When Al2Pt3Sc3 in P63/mcm is calculated with r2SCAN meta-GGA, the mean ε2 over 800–2500 nm (interband only, no Drude term) is 34.
We ran r2SCAN meta-GGA on La2Rh3PdGa4 in P-4m2 and found that its mean ε2 over 800–2500 nm (interband only, no Drude term) is 44.
We ran r2SCAN meta-GGA on SmH2 in Fm-3m and found that its mean ε2 over 800–2500 nm (interband only, no Drude term) is 0.00.
We ran r2SCAN meta-GGA on CaU3P4 in Cmmm and found that its mean ε2 over 800–2500 nm (interband only, no Drude term) is 13.
We ran r2SCAN meta-GGA on HoSn6V6 in P6/mmm and found that its mean ε2 over 800–2500 nm (interband only, no Drude term) is 38.
When Co2Sc3Si7 in Cmmm is calculated with r2SCAN meta-GGA, the mean ε2 over 800–2500 nm (interband only, no Drude term) is 33.
When As2Te4Zr5 in R-3m is calculated with r²SCAN+rVV10, the mean ε2 over 800–2500 nm (interband only, no Drude term) is 30.
We ran r²SCAN+rVV10 on Ge3Se2TeY6 in C2/m and found that its mean ε2 over 800–2500 nm (interband only, no Drude term) is 13.
We ran r2SCAN meta-GGA on CaGaSi in I41md and found that its mean ε2 over 800–2500 nm (interband only, no Drude term) is 13.
We ran r2SCAN meta-GGA on AgAuHf in I4mm and found that its mean ε2 over 800–2500 nm (interband only, no Drude term) is 23.
We ran r2SCAN meta-GGA on Al5Mn2Ti in I4/mmm and found that its mean ε2 over 800–2500 nm (interband only, no Drude term) is 34.
We ran r2SCAN meta-GGA on AuPd4Zn3 in P4/mmm and found that its mean ε2 over 800–2500 nm (interband only, no Drude term) is 23.
When YbFe2P2 in I4/mmm is calculated with r2SCAN meta-GGA, the mean ε2 over 800–2500 nm (interband only, no Drude term) is 27.
We ran r²SCAN+rVV10 on BiCoLaSn2 in P4/mmm and found that its mean ε2 over 800–2500 nm (interband only, no Drude term) is 32.
We ran r2SCAN meta-GGA on Sb5Sc6Se in C2/m and found that its mean ε2 over 800–2500 nm (interband only, no Drude term) is 9.7.
When Ag8Zn in I4/mmm is calculated with r2SCAN meta-GGA, the mean ε2 over 800–2500 nm (interband only, no Drude term) is 14.